First-principles data

Calculations on VTiO₄ (I-4m2, #119) ((001) plane strained biaxially by +1.5%, remaining dimensions unchanged) with PET-OMat-S (machine-learned potential) yield an energy relative to the unstrained structure of 6.744 meV/atom and a mean in-plane normal stress in the tension-positive convention of 5.904 GPa. Calculations on BiS (P-3m1, #164) (under +2.4% shear between [1-100] and [0001]) with r²SCAN+D3(BJ) yield an energy relative to the unstrained structure of 0.967 meV/atom and a stress in shear of 0.477 GPa.